Calculated properties

According to rev-vdW-DF2//r2SCAN+rVV10, the etch step (*CH2)2(*O)SiF + HF(g) → (*CH2)2SiF2 + *OH (HF breaking the Si-O back bond; CH2 in place of two of the site's O neighbours) on (101)-oriented α-cristobalite SiO2 with 4.9 single surface silanol groups per square nanometer (supercell cross-section 1.63 nm²) (remark: not checked against measurements) has an initial-state adsorption energy Ead (negative for binding) of -0.64 eV and an E_rxn (product minus isolated reactants) of -0.12 eV. At the r2SCAN on r2SCAN+rVV10 geometries level, the 180-degree domain wall lying in (010) in ferroelectric Pca21 Hf0.125Zr0.875O2 (tetragonal component switched, polar layers matched across the boundary, locally orthorhombic Pbca, one sample of random alloy disorder on 168 sites) (remark: not checked against measurements) shows a domain wall energy density of -11 mJ/m² and a mean barrier for the wall to move one step, held flat (with oxygen crossing the cation plane) of 218 mJ/m². At the r2SCAN+rVV10//rev-vdW-DF2 level, Si3H8 on the Si-terminated (10-12) surface of TaSi2 (remark: the same calculation in rev-vdW-DF2 missed its lab check on binding energies; some starts fell apart, so it may be short-lived) shows a harmonic Gibbs free energy of adsorption at 10 Pa and 200 °C of 0.15 eV, a harmonic Gibbs free energy of adsorption at 10 Pa and 300 °C of 0.44 eV and a harmonic Gibbs free energy of adsorption at 10 Pa and 400 °C of 0.72 eV. According to HSE06 on r2SCAN geometries, a Zn atom (bonded to 4 O at 1.91 to 2.06 Å) in amorphous phase of InGaZnO4 (270 K/ps quench) (non-defective cell, melt-quench realization 3) (remark: such values missed their lab check; a learned potential made the glass) has a ⁶⁷Zn quadrupolar coupling constant C_Q of -19.6 MHz. According to B2GP-PLYP-D3(BJ)//ωB97X-D3(BJ), gaseous Zr(NH2) (name: amidozirconium) (remark: a ground state's spin is unsure; spin-contaminated) has an Eel(quartet) − Eel(doublet) of 0.27 eV. According to optB88-vdW//rev-vdW-DF2, Al(CH3)Cl2 adsorbed on Al-terminated Al3Ti(110) (remark: the same calculation in rev-vdW-DF2 missed its lab check) has an adsorption energy E_ads (negative = bound) of -1.76 eV and a formation energy taking Al(s), CH4(g), HCl(g) and H2(g) as the reference states of -3.54 eV. According to LDA, Lu-doped antipolar orthorhombic Pbca ZrO2 with 6.25% Lu on the cation sites and 1.56% charge-compensating O vacancies on the O sites (zero pressure, one Zr30Lu2O63 SQS) (remark: not checked against measurements) has a min(apc, bpc, cpc) of 4.997 Å, a middle pseudocubic lattice parameter of 5.054 Å and a largest of the three pseudocubic cell lengths of 5.215 Å. At the RPBE on rescaled rev-vdW-DF2 geometries level, W in place of one Nb atom 4.1 Å below the Si-terminated NbSi2(10-12) surface (remark: the same calculation in rev-vdW-DF2 missed its lab check on pure metals) shows a formation energy of substitutional W on the Nb site (referenced to the elemental solids) of 0.72 eV. At the optB88-vdW//r2SCAN+rVV10 level, MoO2Cl2 adsorbed on a full inhibitor layer of butanal (bound by butanal → C4H7O* + H*; 3.8 per nm²) on bare TiSi2 (C54) (001) (simulation cell cross-section 1.57 nm²) (remark: not checked against measurements; includes a rearrangement of the surface; other bonds change too; the reference layer relaxed to a lower form; the slab has a lower form) shows a molecular E_ads, negative for exothermic adsorption of -1.98 eV. According to RPBE at r2SCAN's lattice, the complex formed by the vacancy and a hydrogen interstitial in Si-I (+1 charge state, C_3v configuration) has a length of the H–Si bond at the defect center in a supercell of 64 lattice sites with single-k-point sampling of 1.499 Å. At the a mean-field microkinetic model on rev-vdW-DF2 (worse than guessing on published processes) level, thermal ALD of Rh on Rh(111) from Rh(hfac)(CO)2, then chd (doses: 10 Pa for 2 s then 100 Pa for 10 s, with 5 s purges, chd: 1,3-cyclohexadiene, hfac: hexafluoroacetylacetonate) (remark: this model missed its lab check; the model has no sink for the precursor's carbon, so any that stays limits growth; no growth of Rh, with solid C favoured; that may be false, as this functional puts deposition too far uphill; not yet steady) shows a net Rh atom uptake per ALD cycle at 200 °C of 0.049 atoms/nm². At the ωB97M-V//ωB97X-D3(BJ) level, bond cleavage in gaseous OsF6⁻ yielding OsF5⁻ and a neutral F atom (remark: not checked against measurements) shows a 0 K dissociation energy of 4.74 eV. According to HSE06, a silicon monovacancy in hafnon (HfSiO4) (total magnetic moment 2 μB for q = 0 and 1 μB for q = -1) (remark: the same atoms are lower as another defect) has a configuration-coordinate difference ΔQ between the q = 0 and q = -1 equilibrium geometries of 3.19 amu^½ Å and a ΔR_max between charge states 0 and -1 of 0.31 Å. At the rev-vdW-DF2 level, F-covered IrAl(110) surface with Al/Ir termination (atomic F adlayer) (cell cross-section 1.02 nm^2) (remark: the surface itself rearranges; may be far too high, as forms that rebuild the surface were set aside) shows a WF at 11.7 per nm² of 7.13 eV, an adsorbate Bader charge, averaged over the adlayer, at 11.7 adsorbates/nm² of -0.85 e, a WF at 13.7 per nm² of 7.38 eV and an adsorbate Bader charge, averaged over the adlayer, at 13.7 adsorbates/nm² of -0.85 e. At the rev-vdW-DF2 with HSE06 band edges level, a copper substitutional on aluminum in sapphire (Al2O3) (chemical potentials referenced to the elemental phases) (remark: not checked against measurements) shows a formation energy (EF = Eg/2) of 6.48 eV and a lowest-formation-energy charge state at midgap of -1 e. At the ωB97M-V/C-PCM//B3LYP-D4 level, the H3O⁺-assisted cleavage of the Si–N bond of Si(OH)3-N(SiH3)2 (a Si3N4 model cluster) by HF in water (3 additional explicit water molecules, 1 M preassociated etchant, associative pathway) (remark: this method missed its lab check) shows a complexation free energy at 25 °C (reactant complex minus separated reactants) of 30.6 kJ/mol, a free energy of TS1 with respect to the isolated reactants at 25 °C (Si–F formation with 2 H transfers) of 46.1 kJ/mol, a relative Gibbs energy of the intermediate adduct (25 °C, separated reactants taken as zero) of 8.1 kJ/mol, a ΔG_TS2 relative to the free reactants (Si-N breaking, T = 25 °C) of 12.8 kJ/mol and a Gibbs free energy of the product complex relative to the separated reactants at 25 °C of -47.5 kJ/mol.